| formula | space group | functional | mixing enthalpy with respect to R$\bar{3}$m CsCl$_{3}$ and R$\bar{3}$m CsI$_{3}$ [meV per atom] |
|---|---|---|---|
| CsI$_{2}$Cl | R$\bar{3}$m | r2SCAN0 | 139.2 |